## α-quartz SiO₂, vacancy-F pair (Va_Si–F_O), defect charge -3, C1 point symmetry
HSE06 at r2SCAN's lattice results
remark: further local modes may be missing
d(F–Si) at the defect: 1.562 Å

## zinc-blende Si₀.₅Ge₀.₅ (space group #216), F interstitial (Fᵢ), atomically ordered alloy, C_3v-symmetric defect with q = -1
r²SCAN results
remark: the cell may be too small; may depend on the cell's size and k-points
d(F–Si) at the defect: 1.847 Å
net μ_spin: 0 μB

## clean NiSi(010) (Pnma setting, b the shortest axis), F atom (bonded to Si of the surface) of reacted SiMe3F (split into C3H9Si (on Si) and F (on Si)), coverage = 0.89/nm2
r2SCAN+rVV10 results
remark: the thin slab distorts; the surface is metastable, as it has a lower form; other products may be lower
length of the F-Si bond to the substrate: 1.62 Å
vertical position with respect to the top non-H surface atom prior to adsorption: 1.5 Å

## diamond cubic Si (space group Fd-3m), Se on Si's site next to interstitial F, charge 0, C1 but nearly Cs symmetry
r²SCAN results
F-Si bond distance at the defect in the 64-site cell with one k-point: 1.622 Å
net μ_spin: 1 μB

## 4H-SiC (space group #186), vacancy-F pair (Va_C–F_C), 4H, q = +1, Cs symmetry
RPBE at r2SCAN's lattice results
d(F–Si) at the defect: 1.658 Å

## Si-terminated bare CoSi₂(111) surface (outermost trilayer Si-Co-Si), F atom (bonded to Si of the surface) of reacted CF2 (split into CF (on Co and Si) and F (on Si)), coverage = 0.91/nm2
r2SCAN+rVV10 results
remark: other products may be lower
length of the F-Si bond to the substrate: 1.59 Å
vertical position with respect to the top non-H surface atom prior to adsorption: 2.2 Å

## tetragonal HfSiO₄ (space group #141), Ti-F pair (Ti_Hf–F_O), q = +1, point group Cs
HSE06 at r2SCAN's lattice results
d(F–Si) at the defect: 1.648 Å

## pristine Ru(0001), F atom (in C2H6FSi; bonded to Si, and to Ru of the surface) of reacted SiMe3F (split into C2H6FSi (on Ru) and CH3 (on Ru)), coverage = 0.99/nm2
r2SCAN+rVV10 results
remark: other products may be lower
bond length d(F-Si): 1.68 Å
length of the F-Ru bond to the substrate: 2.27 Å
vertical position with respect to the top non-H surface atom prior to adsorption: 2.3 Å

## bare non-crystalline InGaZnO₄, F atom (bonded to Si) of intact adsorbed SiF4, coverage = 0.86/nm2
r2SCAN+rVV10 results
remark: one small patch, and a learned potential made the glass
bond length d(F-Si): 1.60 Å
vertical position with respect to the top non-H surface atom prior to adsorption: 1.6 Å

## clean RuAl(110), F atom (bonded to Si, and to Al of the surface; one of 2 alike) of intact adsorbed SiF4, coverage = 1.00/nm2
r2SCAN+rVV10 results
remark: partly dissociated, with a bond stretched by over 18%; at best metastable, as a reacted form is lower
bond length d(F-Si): 1.87 Å
length of the F-Al bond to the substrate: 1.87 Å
vertical position with respect to the top non-H surface atom prior to adsorption: 2.0 Å